Calculated properties

non-crystalline Ga-Zn oxide of metal composition Ga:Zn = 1:1, Ga atom (neighbours O at 1.83, 1.88 and 1.90 Å; H at 1.56 Å; nearest metal Zn at 2.95 Å; 1.56 Å from the defect) at an O vacancy holding two H (charge +2; as one H on metal and a hydroxyl; the missing O was bonded to 2 Ga and 2 Zn; nearest metals Ga at 1.8 Å, Zn at 2.6 Å, Zn at 2.9 Å, Ga at 3.0 Å and Zn at 3.1 Å); r2SCAN ΔSCF (remark: not checked against measurements; a learned potential made the glass; without the cell's charged background, about 0.2 eV higher per unit of positive charge); ΔEB(Ga 2p) with respect to the pristine-film Ga average: 0.07 eV
Fe_Mo in free-standing monolayer 2H-MoTe2; r2SCAN+rVV10 (remark: a lower bound, as the guest's own compounds aren't counted; not checked against measurements); formation energy of the neutral defect, Mo-rich, relative to body-centred cubic Fe: 1.92 eV; formation energy of the neutral defect, Te-rich, relative to body-centred cubic Fe: 1.26 eV
V_O in a-In-Ga-Zn-O (In:Ga:Zn = 2:1:2), electron chemical potential at the CBM, ½O2 as the reservoir; HISS (remark: a learned potential made the glass; not checked against measurements); standard deviation of the site-dependent formation energy for the charge state q = +2: 0.75 eV
polar Pca2₁ phase of HfO2 with 3.12 cat.% Ca and compensating vacancies on 1.56% of O sites, (001) film, -3% biaxial strain, one Hf31CaO63 SQS; r2SCAN+rVV10 (remark: not checked against measurements); mean static dielectric constant at fixed strain: 19.1; εzz^S (static, z along the film normal): 21.1; mean electronic dielectric constant: 4.70; static dielectric tensor component ε11 at fixed strain, with 1 along the long axis a: 16.9; clamped static relative permittivity along b: 19.5; static relative permittivity εr along the polar c-axis at constant strain: 21.1